monoclinic HfO$_{2}$, N at the O position neighboring Mg at the Hf position, charge 0, spin 1/2, on the O site with 3 Hf at a mean 2.08 Å, about C1 symmetry, nucleus: O with 3 Hf at 2.14 to 2.18 Å and 1 Mg at 2.29 Å, 2.67 Å from the atom with the most spin by r2SCAN on HSE06 geometries (remark: in a test radical the isotropic part was over 25% off the all-electron value) => ¹⁷O hyperfine coupling (A$_{xx}$ + A$_{yy}$ + A$_{zz}$)/3 -8.43 MHz, anisotropic ¹⁷O hyperfine coupling constant b (A∥ = a + 2b) -3.71 MHz
(101)-oriented alpha-cristobalite SiO$_{2}$ with 4.9 Q3 Si-OH surface sites per nm², band of the O-H stretch of weakly hydrogen-bonded OH bonded to Si (the highest in wavenumber of 3 such; one mode per cell) at the reacting site after the step Hf-O-H* + HfCl4 → Hf-O-HfCl3* + HCl (earlier: HfCl4 binds at O-H and loses Cl as HCl, then H2O replaces the grafted group's Cl with OH, releasing HCl (three times)), 1.6 nm² supercell by r2SCAN+rVV10 (remark: such values missed their lab check in r2SCAN+rVV10; the product may have lower forms; rough for a hydrogen-bonded group) => anharmonic wavenumber ν̃_anh (Morse approximation) 3553 cm-1
Sc$_{3}$OsC$_{4}$ (space group Immm, No. 71) by r2SCAN (remark: not checked against measurements; the phonons aren't converged; the lattice has imaginary phonons at 295 K in one or more functionals) => product of bulk resistivity and electron mean free path for current along a, with constant mean free path 28.9 ×10⁻¹⁶ Ω m², b-axis ρ₀λ figure of merit in the constant-mean-free-path approximation 8.67 ×10⁻¹⁶ Ω m², resistivity–mean free path product for transport along c, constant-λ approximation 57.7 ×10⁻¹⁶ Ω m², direction-averaged ρ₀λ product (constant mean free path approximation) 17.9 ×10⁻¹⁶ Ω m²
α-Al$_{2}$O$_{3}$, C at the O position, spin state with total moment 0 μB for defect charge +4 and 1 μB for defect charge +3 by DD-r2SCAN + one-dimensional multiphonon theory with HSE06 coupling (remark: it has rearranged away from the named sites; the same atoms are lower as another defect; an unsure charge correction; the repulsion is overstated; such values missed their lab check badly, and real capture can be far faster) => direct multiphonon hole capture cross-section at room temperature, charge state +3 1.5e-22 cm²
rhombohedral InGaZnO$_{4}$ (R3m) with Ge substituting for 25% of the Zn (3.1×10²¹ dopants per cm³), Ga and Zn on separate crystal planes, periodically arranged neutral dopants, cell fixed to the undoped r2SCAN one, site point group m, spin-orbit interaction omitted by r2SCAN (remark: not checked against measurements; the host is distorted throughout the cell; the conduction band edge is ill-defined) => conduction band edge shift ΔE$_{c}$ on doping (lowest split level) -0.990 eV, spectral weight of the lowest level of the split conduction band edge 47 %, energy of the second-lowest split conduction-band-edge level in the doped crystal relative to the undoped edge 1.018 eV, spectral weight of the second-lowest CBM-derived level 44 %
VN (space group Fm$\bar{3}$m, No. 225), pure shear stress on the (001) plane in the [110] direction by r2SCAN (remark: in r2SCAN the structure is unstable, or nearly so, even before it's strained; run without spin, though a magnetic state lies lower at the highest stress) => length of the most stretched V–N bond at 38.5% shear strain 2.287 Å, length of the most stretched V–N bond at 40.2% shear strain 2.317 Å, length of the most stretched V–N bond at 42% shear strain 2.485 Å
substrate-free Hf$_{0.5}$Zr$_{0.5}$O$_{2}$ film 8 cation layers thick, cut parallel to the (112) plane of the tetragonal P42/nmc crystal, Miller indices referred to a 3.6 × 3.6 × 5.2 Å cell, alternating Hf and Zr planes, 1 O each replaced by 2 F per surface per 37 Å² cell by one-shot HSE06 on r2SCAN+rVV10 orbitals and geometries (remark: not checked against measurements; it may have no barrier to the lower form; only metastable; the k-mesh can miss a band edge) => χ (from bulk CBM, face with higher E$_{vac}$) 3.77 eV, χ (bulk CBM, lower-E$_{vac}$ side) 3.55 eV
ZrO$_{2}$ (space group Pca2$_{1}$, No. 29), polar orthorhombic cell, lattice parameters b < c < a, [100] uniaxial tension, remaining stresses fully relaxed by r2SCAN => true stress σ at a tensile strain of 1% 2.85 GPa, true stress σ at a tensile strain of 2.5% 6.56 GPa, true stress σ at a tensile strain of 3.8% 8.88 GPa, true stress σ at a tensile strain of 4.4% 9.52 GPa, true stress σ at a tensile strain of 5% 9.79 GPa, true stress σ at a tensile strain of 5.3% 9.61 GPa
β-Si3N4(0001) with 6.0 OH and 6.0 NH per nm², C atom (bonded to 3 H and Al; one of 2 alike) of intact adsorbed AlMe2Cl, coverage 0.67 per nm² by r2SCAN ΔSCF on r2SCAN+rVV10 geometries (remark: not checked against measurements; the surface is metastable, as it has a lower form; a bond of the surface opens) => C 1s binding energy shift relative to C bonded to 3 H and Al in gas-phase AlMe2Cl -1.98 eV, C 1s initial-state shift with respect to C bound to 3 H and Al in the gas-phase AlMe2Cl molecule -1.08 eV, final-state (screening) contribution to the C 1s core-level shift relative to C bonded to 3 H and Al in gaseous AlMe2Cl -0.90 eV
GaN, Ga vacancy neighboring O at the N position, spin state with total moment 1 μB for defect charge -1 and 0 μB for defect charge -2 by DD-r2SCAN => (2−/−) CTL above the VBM 2.13 eV, (2−/−) CTL below the CBM 1.56 eV
pristine (110) surface of rutile TiO$_{2}$, ordered monolayer of the phosphonic acid C12H11O3P (R-PO(OH)2 → RPO3H* + H*, R = biphenyl-4-yl, H* on a surface anion) by r2SCAN+rVV10 on rev-vdW-DF2 geometries (remark: not checked against measurements; sensitive to the slab's thickness; a small difference, which magnifies errors; at one density or more, protons moved, so the layer isn't quite the equation's product) => reaction energy per additional molecule as coverage goes from 2.61 to 3.49 nm⁻² (negative if favourable) -2.6 eV
reaction Al(iPr-amd)Cl* → AlCl* + iPr-amd* on Al-terminated Ni2Al3(10-11), iPr-amd: N,N'-diisopropylacetamidinate by RPBE//rev-vdW-DF2 (remark: this method puts whole depositions too far uphill) => ΔE of reaction with adsorbates at infinite separation -0.84 eV
Cl-precovered (10.3 atoms/nm²), Si-terminated C54-TiSi$_{2}$(111) with adsorbed TiF$_{4}$, 1.36 nm² surface supercell by rev-vdW-DF2 (remark: this method missed its lab check on clean surfaces; the surface itself rearranges; the layer rearranges into a lower form than its reference; may include a further rebuilding of the surface) => adsorption energy ΔE$_{ads}$ (exothermic negative) -0.31 eV, shift in adsorption energy vs. the clean surface (positive if weaker) -0.09 eV
the reaction AlCl3* → AlCl2* + Cl* on Al/Ir-terminated IrAl(110) precovered with 7.8 Cl per nm², 1.02 nm² cell by optB88-vdW//rev-vdW-DF2 (remark: the same calculation in rev-vdW-DF2 missed its lab check on clean surfaces' barriers; the layer rearranges into a higher form than its reference, and a lower one may exist; only an estimate, as no saddle converged) => transition-state energy referenced to the vapour-phase reactant 1.38 eV
the gas-phase dissociation YCp2(SH)⁺ → YCp(SH)⁺ + Cp by ωB97M-V//ωB97X-D3(BJ) (remark: not checked against measurements) => dissociation energy at 0 K 2.14 eV
H-saturated diamond(111) with a single H bonded to each surface C atom, ordered monolayer of the alkyne C20H38 (C-H* + R-C≡CH → C-CH=CHR*, R = octadecyl), 4.56 molecules/nm², 1 per cell by optB88-vdW on rev-vdW-DF2 geometries (remark: not checked against measurements) => monolayer formation energy per molecule from the uncoated substrate and the vapor (negative values favorable) -3.29 eV
Ti$_{2}$AlC (space group P6$_{3}$/mmc, No. 194), diffusion of interstitial He, highest value over in-plane directions of (001), 1 bar of He, hypothetical dilute solution without any compound forming by PBEsol + harmonic transition-state theory on rescaled r2SCAN geometries and vibrations (remark: not checked against measurements) => base-10 logarithm of the permeability in atoms per meter per second at 100 °C -21.1, base-10 logarithm of the permeability in atoms per meter per second at 400 °C -4.5, base-10 logarithm of the permeability in atoms per meter per second at 800 °C 3.2
adjacent Fe-on-W and O-on-Se substitution pair in suspended monolayer 2H-WSe$_{2}$ by r2SCAN+rVV10 => preferred charge state when the Fermi level lies at the middle of the band gap 0.00 e
gaseous TeMe(NEt2), name: (diethylamido)(methyl)tellurium by ωB97M-V//ωB97X-D3(BJ) (remark: not checked against measurements; the ion is at best metastable) => adiabatic ionisation energy 7.00 eV
zinc-blende GaAs (space group F-43m), N on As's site next to a vacancy of As, net spin 0 μB at charge +3 and 1 μB at charge +2 by r2SCAN + one-dimensional multiphonon theory with HSE06 coupling (remark: one charge is never the lowest (negative U); one charge would lose its carrier to a band; depends on where the coupling is taken; such values missed their lab check badly, and real capture can be far faster) => direct multiphonon hole capture cross-section at room temperature, charge state +2 8.4e-20 cm²
sinoite (Si$_{2}$N$_{2}$O), diffusion of interstitial Mo, path: the lowest for long-range travel along one line, charge +2 by PBEsol (remark: a rival form or path lies close; the supercell may bias an open shell's anisotropy; not checked against measurements) => minimum eigenvalue of ΔP$_{ij}$ = P$_{ij}$(saddle) − ⟨P$_{ij}$(ground state)⟩, averaged over orientations, P being the elastic dipole tensor (positive for expansion) -4.4 eV, intermediate principal component of the activation elastic dipole, saddle point minus orientation-averaged ground state (positive if it expands the crystal) 1.2 eV, largest principal value of the saddle-point elastic dipole tensor relative to the orientationally averaged ground-state dipole tensor (positive for lattice expansion) 2.6 eV
amorphous In-Ga-Zn-O (In:Ga:Zn = 4:1:1), In atom (with a share of the trapped electrons; neighbours O at 2.14, 2.15, 2.19 and 2.23 Å; nearest metal In at 2.87 Å; 2.23 Å from the defect) at an O vacancy (charge 0; the missing O was bonded to 3 In and 1 Zn; nearest metals In at 1.9 Å, In at 2.2 Å, Zn at 2.5 Å, In at 2.6 Å and Ga at 3.2 Å) by LAK on r2SCAN geometries (remark: such values missed their lab check, which had only other elements; a learned potential made the glass) => nuclear quadrupole interaction constant C_Q(¹¹⁵In) 232 MHz, quadrupolar asymmetry parameter η$_{Q}$ 0.75
Si vacancy near the Ge/Si(001) interface with the Ge pseudomorphic, 0.7 Å on the Si side of interface 1, site with 2 Ge and 2 Si bonded neighbours by r2SCAN (remark: one site in one model; one charge is only metastable; a nearby site is lower; a lower state of another sort isn't counted; the same calculation in HSE06 missed its lab check) => E$_{t}$ − E$_{v}$ (0/-1), Ge -0.28 eV, E$_{t}$ − E$_{v}$ (-1/-2), Ge -0.06 eV
Ga on Al's site near the interface of amorphous Al2O3 on amorphous InGa3Zn2O8, 0.2 Å into the amorphous InGa3Zn2O8 from interface 1, at a site bonded to 5 O by r2SCAN (remark: one site in one model; shallow levels aren't counted) => thermodynamically stable charge state for all Fermi levels in the gap of amorphous InGa$_{3}$Zn$_{2}$O$_{8}$ 0.00 e
AlN(10$\bar{1}$0) slab with a single H adsorbed on every top-layer N and a single OH on every top-layer Al, band of the antisymmetric Al-N stretch of NH bonded to three Al (9 modes per cell), 0.9 nm² supercell by PBEsol => intensity-weighted average harmonic wavenumber 637 cm-1
Si-Si bond-breaking attack of HF$_{2}$⁻(aq) on the SiH(SiH$_{3}$)$_{2}$-SiH$_{3}$ cluster model of silicon, 1 M etchant, 2 more waters treated explicitly, associative channel, distinct from the lowest-lying path found by PBE0-D3(BJ)/SMD//B3LYP-D4 (remark: this method missed its lab check) => largest free energy barrier at 25 °C measured from the reactants or any preceding minimum 117.9 kJ mol⁻¹
single Ar atom on free-standing single-layer 1H-WSe$_{2}$ with a monovacancy in the upper Se plane, at the transition state for permeation by r2SCAN+rVV10 (remark: bonds of the sheet break open; new bonds form within the sheet) => membrane deformation energy 6.46 eV, total m$_{spin}$ 0.00 Bohr magnetons
interstitial Cl near the interface of HfO2/SiO2 on Si(001) (model 2), 1.7 Å into the amorphous SiO2 from interface 4, the lower (001) face of Si against SiO2, bonded to 1 Si at charge +1, bonded to 1 Hf + 1 Si at charge -1 by HISS (remark: one site in one model; its rebonding leaves an atom further out short of a bond; not converged with the cell's size; its depth differs with its charge; the same calculation in HSE06 missed its lab check) => effective U for charge state 0 0.63 eV
gaseous AlMe(SMe), name: (methanethiolato)(methyl)aluminium by binary-encounter-Bethe (BEB) theory on G0W0 levels//ωB97X-D3(BJ) (remark: not checked against measurements) => electron-impact ionisation rate coefficient for Maxwellian electrons at kT = 2 eV 8.9e-16 m³/s, electron-impact ionisation rate coefficient for Maxwellian electrons at kT = 3 eV 5.4e-15 m³/s, electron-impact ionisation rate coefficient for Maxwellian electrons at kT = 5 eV 2.8e-14 m³/s, electron-impact ionisation rate coefficient for Maxwellian electrons at kT = 10 eV 1.2e-13 m³/s
HCl on Ni-terminated δ-Ni$_{2}$Si(100) (b < a < c setting) with 9.6 SiCl nm⁻² preadsorbed, 1.05 nm² surface supercell by RPBE//rev-vdW-DF2 (remark: the same calculation in rev-vdW-DF2 missed its lab check on clean surfaces) => adsorption energy ΔE$_{ads}$ (exothermic negative) 0.07 eV
amorphous In-Zn oxide (In:Zn = 5:1), metal atom (of those within 4 Å) whose 1s level changes most at interstitial H (charge +1) by HSE06 on r2SCAN geometries (remark: such values missed their lab check; a learned potential made the glass; some sites include a lasting rearrangement of the glass) => ⁶⁷Zn nuclear quadrupole coupling constant C_Q (mean absolute value, 7 sites with Zn in that position) 27.2 MHz, ⁶⁷Zn C_Q magnitude (min of 7 Zn sites) 17.3 MHz, ⁶⁷Zn C_Q magnitude (max of 7 Zn sites) 55.8 MHz, 1σ width of the distribution of zinc-67 quadrupolar coupling (C_Q) magnitudes over 7 Zn sites 15.1 MHz
gas-phase ligand exchange WH2Cp2 + SiH2I2 → WHCp2I + SiH3I by ωB97M-V//ωB97X-D3(BJ) (remark: not checked against measurements; part of the path wasn't followed, so the barrier may be higher) => 298 K activation enthalpy for the singlet channel measured from the separated-reactant asymptote 103.4 kJ mol⁻¹